DFT results

formula	space group	method	hole effective mass (harmonic mean over directions) [mₑ]
Y₃Sc₂InN₆	P4/mmm	r²SCAN	0.405